bare CoSi2(111), ending in a Si-Co-Si trilayer, reaction BuSH → SBu* + H* (by S-H scission; BuSH = butanethiol), 1.10 nm² cell, gas at 10 Pa
functional: transition-state theory on rev-vdW-DF2//r2SCAN+rVV10
remark: this method missed its lab check on sticking probabilities; assumes that the H is carried off
log10 of the site-normalized net reaction rate in s⁻¹ at 150 °C, with competing channels neglected: 4.4
log10 of the site-normalized net reaction rate in s⁻¹ at 250 °C, with competing channels neglected: 4.4
log10 of the site-normalized net reaction rate in s⁻¹ at 350 °C, with competing channels neglected: 4.3
log10 of the site-normalized net reaction rate in s⁻¹ at 450 °C, with competing channels neglected: 4.1

Mo (110), bare, reaction [C4H9S]* + SiH2(NEt2)2 → NEt2* + [C4H9S]SiH2(NEt2) (SiH2(NEt2)2 = bis(diethylamino)silane) at a full inhibitor layer of butanethiol (bound by BuSH → C4H9S* + ½ H2; 5.9 per nm²), 1.54 nm² surface unit cell, gas-phase pressure of 10 Pa
functional: transition-state theory on optB88-vdW//r2SCAN+rVV10
remark: not checked against measurements; a structure isn't fully relaxed; from a constrained structure, not a true saddle; the final products' energy is unknown; with estimated vibrations
log10 of the site-normalized net reaction rate in s⁻¹ at 150 °C, with competing channels neglected: -83.3
log10 of the site-normalized net reaction rate in s⁻¹ at 250 °C, with competing channels neglected: -68.0
log10 of the site-normalized net reaction rate in s⁻¹ at 350 °C, with competing channels neglected: -57.6

amorphous TiO2 with 4.1 OH per 100 Å² of surface, reaction O-[C4H12NSi]* + TiCl4 → O-TiCl3* + [C4H12NSi]Cl* at a full inhibitor layer of bis(dimethylamino)dimethylsilane (bound by SiMe2(NMe2)2 + H* → SiC4H12N* + C2H7N; 2.0 per nm²), less one molecule per cell,, 1.46 nm² surface unit cell, gas-phase pressure of 10 Pa
functional: transition-state theory on HSE06-D3(BJ)//r2SCAN+rVV10
remark: not checked against measurements; one patch of a glass that a learned potential made; the product can fall back, so it assumes a further step that takes 1 s; with estimated vibrations
log10 of the site-normalized net reaction rate in s⁻¹ at 150 °C, with competing channels neglected: -1.7
log10 of the site-normalized net reaction rate in s⁻¹ at 250 °C, with competing channels neglected: -2.4
log10 of the site-normalized net reaction rate in s⁻¹ at 350 °C, with competing channels neglected: -4.0

hydroxylated monoclinic ZrO2(-111) with 4.5 bridging OH nm⁻², reaction O-H* + Ru(dmpd)2 → O-Ru(dmpd)* + Hdmpd (Ru(dmpd)2 = bis(2,4-dimethylpentadienyl)ruthenium), 1.33 nm² surface unit cell, gas-phase pressure of 10 Pa
functional: transition-state theory on r2SCAN+rVV10
remark: this method missed its lab check on sticking probabilities; an upper limit
log10 of the site-normalized net reaction rate in s⁻¹ at 150 °C, with competing channels neglected: -5.4
log10 of the site-normalized net reaction rate in s⁻¹ at 250 °C, with competing channels neglected: -4.7
log10 of the site-normalized net reaction rate in s⁻¹ at 350 °C, with competing channels neglected: -4.1
log10 of the site-normalized net reaction rate in s⁻¹ at 450 °C, with competing channels neglected: -3.7

amorphous Al2O3 with 7.2 OH per nm², reaction O-H* + BuCN → O-(BuCN·H)* (BuCN = pentanenitrile), 1.11 nm² cell, gas at 10 Pa
functional: transition-state theory on r2SCAN+rVV10
remark: this method missed its lab check on sticking probabilities; a higher saddle may lie on the way; one patch of a glass that a learned potential made; the product can fall back, so it assumes a further step that takes 1 s; the slab has a lower form
log10 of the site-normalized net reaction rate in s⁻¹ at 150 °C, with competing channels neglected: -7.5
log10 of the site-normalized net reaction rate in s⁻¹ at 250 °C, with competing channels neglected: -8.8
log10 of the site-normalized net reaction rate in s⁻¹ at 350 °C, with competing channels neglected: -9.7
log10 of the site-normalized net reaction rate in s⁻¹ at 450 °C, with competing channels neglected: -10.4

α-cristobalite SiO2(101) with 4.9 single silanols per nm², reaction O-H* + MoO2Cl2 → O-MoO2Cl* + HCl at a full inhibitor layer of (dimethylamino)trimethylsilane (bound by SiMe3(NMe2) + H* → SiC3H9* + C2H7N; 2.5 per nm²), 1.63 nm² cell, gas at 10 Pa
functional: transition-state theory on HSE06-D3(BJ)//r2SCAN+rVV10
remark: not checked against measurements; with estimated vibrations
log10 of the site-normalized net reaction rate in s⁻¹ at 250 °C, with competing channels neglected: -6.7
log10 of the site-normalized net reaction rate in s⁻¹ at 400 °C, with competing channels neglected: -5.6
log10 of the site-normalized net reaction rate in s⁻¹ at 550 °C, with competing channels neglected: -4.9

amorphous HfO2 with 6.7 OH per nm², reaction [C2H3O2]* + Hf(OtBu)4 → OtBu* + [C2H3O2]Hf(OtBu)3* (Hf(OtBu)4 = tetrakis(tert-butoxo)hafnium) at a full inhibitor layer of acetic acid (bound by AcOH + OH* → C2H3O2* + H2O; 6.7 per nm²), 1.19 nm² cell, gas at 10 Pa
functional: transition-state theory on ωB97M-V//r2SCAN+rVV10
remark: not checked against measurements; crowded by its periodic images; from a constrained structure, not a true saddle; one patch of a glass that a learned potential made; other bonds change too; the product can fall back, so it assumes a further step that takes 1 s; with estimated vibrations
log10 of the site-normalized net reaction rate in s⁻¹ at 150 °C, with competing channels neglected: -29.0
log10 of the site-normalized net reaction rate in s⁻¹ at 250 °C, with competing channels neglected: -27.5
log10 of the site-normalized net reaction rate in s⁻¹ at 350 °C, with competing channels neglected: -26.5

amorphous Si3N4 surface with 4.3 NH2 nm⁻² and 4.3 NH nm⁻², reaction [C2H3O2]* + WF6 → F* + [C2H3O2]WF5 at a full inhibitor layer of acetic acid (bound by AcOH + NH2* → C2H3O2* + NH3; 4.3 per nm²), less one molecule per cell,, 1.16 nm² surface unit cell, gas-phase pressure of 10 Pa
functional: transition-state theory on optB88-vdW//r2SCAN+rVV10
remark: not checked against measurements; a higher saddle may lie on the way; an unconfirmed saddle; its edge-sharing tetrahedra may be unusually reactive; one patch of a glass that a learned potential made; the by-product is still bonded; the slab has a lower form; with estimated vibrations
log10 of the site-normalized net reaction rate in s⁻¹ at 250 °C, with competing channels neglected: -8.9
log10 of the site-normalized net reaction rate in s⁻¹ at 400 °C, with competing channels neglected: -7.0
log10 of the site-normalized net reaction rate in s⁻¹ at 550 °C, with competing channels neglected: -5.7

H-passivated Si(100)-2×1 with each dimer atom bonded to one H, reaction Si-H* + Si3H8 → Si-SiH(SiH3)2* + H2, 1.18 nm² surface unit cell, gas-phase pressure of 10 Pa
functional: transition-state theory on rev-vdW-DF2//r2SCAN+rVV10
remark: this method missed its lab check on sticking probabilities; with estimated vibrations
log10 of the site-normalized net reaction rate in s⁻¹ at 150 °C, with competing channels neglected: -20.7
log10 of the site-normalized net reaction rate in s⁻¹ at 250 °C, with competing channels neglected: -16.7
log10 of the site-normalized net reaction rate in s⁻¹ at 350 °C, with competing channels neglected: -13.9
log10 of the site-normalized net reaction rate in s⁻¹ at 450 °C, with competing channels neglected: -11.9

Cu (111), bare, reaction SiMe3(NHSiMe3) → hmds* + H* (by N-H scission; SiMe3(NHSiMe3) = hexamethyldisilazane), 0.88 nm² surface unit cell, gas-phase pressure of 10 Pa
functional: transition-state theory on rev-vdW-DF2//r2SCAN+rVV10
remark: this method missed its lab check on sticking probabilities; assumes that the H is carried off; crowded by its periodic images; with estimated vibrations
log10 of the site-normalized net reaction rate in s⁻¹ at 150 °C, with competing channels neglected: -13.7
log10 of the site-normalized net reaction rate in s⁻¹ at 250 °C, with competing channels neglected: -11.3
log10 of the site-normalized net reaction rate in s⁻¹ at 350 °C, with competing channels neglected: -9.6
log10 of the site-normalized net reaction rate in s⁻¹ at 450 °C, with competing channels neglected: -8.3

W (110), bare, reaction Ru(tmm)(CO)3 → C7H5O3Ru* + H* (by C-H scission; Ru(tmm)(CO)3 = tricarbonyl(trimethylenemethane)ruthenium), 1.13 nm² surface unit cell, gas-phase pressure of 10 Pa
functional: transition-state theory on r2SCAN+rVV10
remark: this method missed its lab check on sticking probabilities; the adsorbed molecule has a nearly broken bond
log10 of the site-normalized net reaction rate in s⁻¹ at 150 °C, with competing channels neglected: 4.2
log10 of the site-normalized net reaction rate in s⁻¹ at 250 °C, with competing channels neglected: 4.2
log10 of the site-normalized net reaction rate in s⁻¹ at 350 °C, with competing channels neglected: 4.1
log10 of the site-normalized net reaction rate in s⁻¹ at 450 °C, with competing channels neglected: 4.1

Ru (0001), bare, reaction Ru(tmm)(CO)3 → C7H5O3Ru* + H* (by C-H scission; Ru(tmm)(CO)3 = tricarbonyl(trimethylenemethane)ruthenium) at a full inhibitor layer of ethanol (bound by EtOH → C2H5O* + ½ H2; 5.7 per nm²), 1.57 nm² surface unit cell, gas-phase pressure of 10 Pa
functional: transition-state theory on rev-vdW-DF2//r2SCAN+rVV10
remark: not checked against measurements; an unconfirmed saddle; assumes that the H is carried off; the inhibitors move aside, over an unknown barrier; with estimated vibrations
log10 of the site-normalized net reaction rate in s⁻¹ at 150 °C, with competing channels neglected: -11.9
log10 of the site-normalized net reaction rate in s⁻¹ at 250 °C, with competing channels neglected: -9.9
log10 of the site-normalized net reaction rate in s⁻¹ at 350 °C, with competing channels neglected: -8.5

bare TiN(100) surface, reaction C3H9Si* + H2 → C3H10Si + H* at a full inhibitor layer of chlorotrimethylsilane (bound by SiMe3Cl → SiC3H9* + Cl*; 2.2 per nm²), 1.78 nm² surface unit cell, gas-phase pressure of 10 Pa
functional: transition-state theory on optB88-vdW//r2SCAN+rVV10
remark: r2SCAN+rVV10 missed its lab check on layers' densities and losses; the loss may only thin the layer
log10 of the site-normalized net reaction rate in s⁻¹ at 150 °C, with competing channels neglected: -6.0
log10 of the site-normalized net reaction rate in s⁻¹ at 250 °C, with competing channels neglected: -4.3
log10 of the site-normalized net reaction rate in s⁻¹ at 350 °C, with competing channels neglected: -3.2
log10 of the site-normalized net reaction rate in s⁻¹ at 450 °C, with competing channels neglected: -2.4

W native oxide, modeled as a-WO3 with 4.1 OH/nm², reaction O-[C3H9Si]* + HfCl4 → O-HfCl3* + [C3H9Si]Cl at a full inhibitor layer of (dimethylamino)trimethylsilane (bound by SiMe3(NMe2) + H* → SiC3H9* + C2H7N; 2.7 per nm²), less one molecule per cell,, 1.46 nm² surface unit cell, gas-phase pressure of 10 Pa
functional: transition-state theory on HSE06-D3(BJ)//r2SCAN+rVV10
remark: not checked against measurements; one patch of a glass that a learned potential made; with estimated vibrations
log10 of the site-normalized net reaction rate in s⁻¹ at 150 °C, with competing channels neglected: -14.7
log10 of the site-normalized net reaction rate in s⁻¹ at 250 °C, with competing channels neglected: -11.1
log10 of the site-normalized net reaction rate in s⁻¹ at 350 °C, with competing channels neglected: -9.4

OH-covered Cu2O(100) (5.6 bridging OH per nm²), a model for native Cu oxide, reaction [C2H3O2]* + Ru(tmm)(CO)3 → [C2H3O2]Ru(tmm)(CO)2* + CO (Ru(tmm)(CO)3 = tricarbonyl(trimethylenemethane)ruthenium) at a full inhibitor layer of acetic acid (bound by AcOH + OH* → C2H3O2* + H2O; 5.6 per nm²), less one molecule per cell,, 1.43 nm² surface unit cell, gas-phase pressure of 10 Pa
functional: transition-state theory on HSE06-D3(BJ)//r2SCAN+rVV10
remark: not checked against measurements; an unconfirmed saddle; with estimated vibrations
log10 of the site-normalized net reaction rate in s⁻¹ at 150 °C, with competing channels neglected: -19.6
log10 of the site-normalized net reaction rate in s⁻¹ at 250 °C, with competing channels neglected: -16.1
log10 of the site-normalized net reaction rate in s⁻¹ at 350 °C, with competing channels neglected: -13.7